wurtzite Al0.75Sc0.25N with Y on 8.33% of the cation sites, (0001) film at +1% biaxial strain, one quasi-random Al32Sc12Y4N48 cell by r²SCAN (remark: not checked against measurements) => static dielectric constant in the c-plane, strain-clamped 9.90, ε33^S (static) 14.03
free pair of neutral cobalt and zinc atoms, lowest electronic state found, spin-unrestricted by scalar-relativistic r²SCAN => spin-squared expectation value ⟨S²⟩ at 0.6 Å 0.76, spin-squared expectation value ⟨S²⟩ at 0.7 Å 0.76, spin-squared expectation value ⟨S²⟩ at 0.8 Å 1.78, spin-squared expectation value ⟨S²⟩ at 0.9 Å 1.54, spin-squared expectation value ⟨S²⟩ at 1 Å 0.88, spin-squared expectation value ⟨S²⟩ at 1.1 Å 0.78
PdGa [P213], r2SCAN structure by r²SCAN + Boltzmann transport with a constant mean free path (remark: this method missed its lab check) => 295 K ordinary Hall coeff. (low field, − for electrons, + for holes) 6.02 ×10⁻¹⁰ m³/C
clean Rh(111), C atom (bonded to H, O and 2 C) of intact adsorbed AlMe2(OiPr), coverage 1.01 per nm² by r²SCAN ΔSCF on r²SCAN+rVV10 geometries (remark: its lab check passed, but had no case like this; partly dissociated, with a bond stretched by over 18%; at best metastable, as a reacted form is lower) => C 1s BE (vs. EF, one-point calibration to experiment) 285.94 eV
a-Si3N4 with an areal density of 4.3 per nm² for NH2 and 4.3 per nm² for NH, reaction hexyne → C6H10* (in which the surface's Si-N bond parts; hexyne = 3-hexyne), 1.16 nm² cell, gas at 10 Pa by transition-state theory on HSE06-D3(BJ)//r²SCAN+rVV10 (remark: r2SCAN+rVV10 missed its lab check on sticking probabilities; its edge-sharing tetrahedra may be unusually reactive; one patch of a glass that a learned potential made; the adsorbed and transition states count from slightly different forms of the surface; the reference surface relaxed to a lower form; the slab has a lower form; the surface rearranged as it relaxed; with estimated vibrations) => base-10 logarithm of the unimolecular rate constant from the adsorbed state in s⁻¹ at 250 °C -8.4
amorphous ternary oxide containing gallium and zinc in a mole ratio of 1 to 1, Zn atom (bonded to 4 O; 3.25 Å from the defect) at interstitial H (charge -1; as H on metal; nearest metals Zn at 1.7 Å, Zn at 1.9 Å, Ga at 2.4 Å, Ga at 3.2 Å and Zn at 3.3 Å) by HSE06 on r²SCAN geometries (remark: such values missed their lab check; a learned potential made the glass; usually not the lowest form at this charge) => electric quadrupole interaction constant C_Q(⁶⁷Zn) -14.9 MHz
low-density non-crystalline InGaZnO4 (mass density 4.75 g/cm³), O atom (bonded to 1 In and 3 Zn; 3.19 Å from the defect) at an O vacancy holding one H (charge -1; as H on metal; the missing O was bonded to 2 In and 1 Ga; nearest metals Ga at 1.9 Å, In at 2.0 Å, In at 2.2 Å, Zn at 3.3 Å and Zn at 3.4 Å) by HSE06 on r²SCAN geometries (remark: such values missed their lab check; a learned potential made the glass; the structure isn't a minimum in HSE06; metals trap two of the electrons, and in HSE06 such forms are almost never as stable as charge +1) => ¹⁷O NMR quadrupolar coupling parameter C_Q 3.03 MHz
layered hexagonal (held flat) AlN with Mg on 4.17% of the cation sites and V on 2.08% of the cation sites, stress-free, one quasi-random Al45Mg2VN48 cell by r²SCAN+rVV10 => cell volume per cation 19.55 Å^3, c/a ratio 1.256
amorphous In-Ga-Zn oxide (In:Ga:Zn = 3:2:1), O atom (bonded to 2 In and 1 Ga; 2.47 Å from the defect) at interstitial H (charge -1; as H on metal; nearest metals In at 1.9 Å, In at 2.0 Å, Ga at 2.8 Å, Ga at 3.0 Å and In at 3.5 Å) by r²SCAN (remark: such values missed their lab check; a learned potential made the glass; the structure isn't a minimum in HSE06; usually not the lowest form at this charge) => ¹⁷O NMR quadrupolar coupling parameter C_Q 5.23 MHz, EFG tensor asymmetry 0.58
second intermediate in the aqueous cleavage of the Ge-Ge bond of GeF3-GeH3 (a cluster model of germanium) by F⁻, 3 further explicit waters, etchant at 1 mol/L, associative path; at this point: adduct by ωB97M-V/SMD//B3LYP-D4 => Wiberg bond order between the central Ge and the leaving Ge 0.88, intrinsic atomic orbital partial charge on the central germanium atom 1.49 e, net atomic charge of the leaving Ge from IAO population analysis 0.20 e, Ge-O WBO (newly formed bond) 0.30
aqueous wet-etch step in which water, with help from H3PO4, breaks the Si-O bond of the low-k OSG model Si(OSiH3)(CH3)2-OSiH3, 3 further explicit waters, etchant at 1 mol/L, an alternative to the lowest path found, associative path by ωB97M-V/C-PCM//B3LYP-D4 (remark: this method missed its lab check) => maximum Gibbs energy rise from the reactants or any minimum to a later transition state at 25 °C 121.6 kJ mol⁻¹
HfO2 [P21/c], cleavage on the (001) plane, baddeleyite structure, axes a < b < c, β = 100°, cut between atomic planes 0.21 Å apart, with O outermost on both sides by r²SCAN => cohesive stress at a rigid separation of 1.05 Å 25.3 GPa, cohesive stress at a rigid separation of 1.4 Å 16.1 GPa, cohesive stress at a rigid separation of 1.9 Å 7.78 GPa, cohesive stress at a rigid separation of 2.6 Å 2.75 GPa, cohesive stress at a rigid separation of 3.6 Å 0.63 GPa
non-crystalline SiO2 with 4.1 surface OH groups per square nanometer, reaction O-H* + MoOCl4 → O-MoOCl3* + HCl at a full inhibitor layer of butylphosphonic acid (bound by BuPO3H2 + OH* → PC4H10O3* + H2O; 3.4 per nm²), less one molecule per cell,, 1.45 nm² cell, gas at 10 Pa by transition-state theory on rev-vdW-DF2//r²SCAN+rVV10 (remark: not checked against measurements; one patch of a glass that a learned potential made; the slab has a lower form; with estimated vibrations) => base-10 logarithm of the unimolecular rate constant from the adsorbed state in s⁻¹ at 400 °C -3.5
H-terminated Si(110) (apart from the reaction site), band of the Si-H stretch of SiH bonded to three Si (2 modes per cell) at the reacting site before the step AsH3(g) → AsH2* + H* (at two bonded surface atoms (bare Si and bare Si)), 1.3 nm² cell by rev-vdW-DF2 => intensity-weighted band center in the harmonic approximation 2066 cm^-1
the gas-phase dissociative electron attachment e⁻ + SiEt(OMe) → SiEt⁻ + OCH3 by r²SCAN-D4//ωB97X-D3(BJ) (remark: not checked against measurements) => thermodynamic energy threshold E_thr at 0 K 3.37 eV
single layer of SnS-type SnTe, at +1% biaxial strain, relaxed from a polar start by r²SCAN (remark: not checked against measurements) => lattice parameter in the armchair direction 4.736 Å, lattice parameter in the zigzag direction 4.550 Å, height difference h between the uppermost and lowermost atomic planes 2.96 Å, polar displacement of the metal atoms along the armchair direction 0.333 Å, in-plane electric polarisation (P_2D) 284 pC/m, metal-ion effective charge averaged over its polar off-centering 5.7 e